Computed values

VPbO$_{2}$ (space group #166) by HISS => net magnetic moment μ 0.5 μ_B/atom
RhFe7 (space group Fm-3m) by PBEsol (remark: doubtful: a reported test of magnetic order or of stability may not show what is said of it) => net magnetic moment μ 0.4 μ_B/atom
SrMnNiGe$_{2}$ (space group #22), I$\bar{4}$m2 configuration by r2SCAN+rVV10 => net magnetic moment μ 0.7 μ_B/atom
CoCu4Al2 (space group R-3m) by HSEsol => net magnetic moment μ 0.2 μ_B/atom